- the transition state of the gas-phase protolysis TiBr4 + PH3 → Ti(PH2)Br3 + HBr, singlet path: ωB97X-D3(BJ) length of the Ti-Br bond being cleaved 2.73 Å, Mayer bond order of the scissile titanium–bromine bond 0.52, length of the H-P bond being cleaved 1.83 Å, Mayer bond order of the scissile hydrogen–phosphorus bond 0.32, Ti···P separation in the nascent bond 2.48 Å, MBO of the forming Ti–P bond 0.92